Crystal; Symmetry; Case; Functional; Remark; Result
NbO7SbSr2; Cm, No. 8; -; PBEsol0; doubtful: it includes the strain energy of another functional's geometry; enthalpy of mixing ΔH_mix from the Cmc21 end members Sr2Nb2O7 and Sr2Sb2O7 -12.85 meV/atom
Al4CuPt; C2/m, No. 12; (100) face, 20.2 Å slab; hybrid DFT (HSE06); -; electron work function 4.2 eV